Simulation summary

According to DFT (r2SCAN), fcc copper bicrystal with a Σ3 (111) symmetric tilt boundary, common axis [1-10] (remark: this method missed its lab check; sensitive to the k-points) has a γ_GB of 0.024 J m⁻² and a grain boundary excess volume per unit area of 0.00 Å.